* Y2Co2Ga in Immm: r2SCAN shortest Co–Co bond length 2.38 Å, minimum cobalt–gallium bond distance d_min 2.51 Å, minimum yttrium–cobalt bond distance d_min 2.98 Å
* Sc2SeS2 in Immm: r2SCAN elastic stiffness constant C44 21.2 GPa, elastic stiffness constant C55 46.1 GPa, elastic stiffness constant C66 38.7 GPa
* SrCa2MgRh in P4/mmm: r2SCAN L* 77, CIELAB red-green coordinate a* 0.00, CIELAB b* 2, CIELAB chroma C* 2
* Mg2AgAl2 in C2/m: r2SCAN interband imaginary permittivity ε″ at 3 eV 9.9, interband imaginary permittivity ε″ at 5 eV 1.7
* Ca8AgSn2 in C2/m: r2SCAN ⟨q_Bader⟩(Ca) 1.16 e, ⟨q_Bader⟩(Ag) -3.58 e, ⟨q_Bader⟩(Sn) -2.84 e
* V3AsSe3 in P6_3/m: r2SCAN mean atomic volume 21 Å³ per atom
* SrIrGa3 in I4mm: r2SCAN ρλ figure of merit along the worst transport axis 18.6 ×10⁻¹⁶ Ω m²
* CuOsF6 in P-31c: r2SCAN Cu spin moment magnitude (with SOC) 0.45 Bohr magnetons, Os spin moment magnitude (with SOC) 1.17 Bohr magnetons, net spin moment with SOC 2.90 μB per formula unit